TASK run on AlSc4InN6 (P3m1) finished: calculated smallest direct gap = 2.000 eV
HSE06 run on ordered Hf₀.₇₅Zr₀.₂₅O₂ (#6) (remark: doubtful: it includes the strain energy of another functional's geometry) finished: energy of mixing from HfO2 and ZrO2 in the Pnma structure = 0.559 meV/atom
PBEsol run on RhNi2Mg3 (P4/mmm) finished: lowest optical phonon at the zone centre (negative if imaginary) = 119.4 cm⁻¹
HSE12 run on SnSe (#186) finished: calculated smallest direct gap = 0.407 eV [measured: SnSe (orthorhombic, Pnma): smallest direct gap 1.2 eV (300 K)]
r²SCAN run on CaCo2Ge2 (I4/mmm) finished: volume = 16 Å³ per atom
PBEsol run on AgCuS (P63/mmc) finished: energy of formation = 0.0 eV per atom
HSE06 run on Ag₂UO₄ (#139) finished: lowest optical phonon at the zone centre (negative if imaginary) = 41.62 cm⁻¹
PBEsol run on Ca4AsSeSCl (I-4m2), +0.5% uniaxial strain along [100] finished: lowest optical phonon at the zone centre (negative if imaginary) = 89.35 cm⁻¹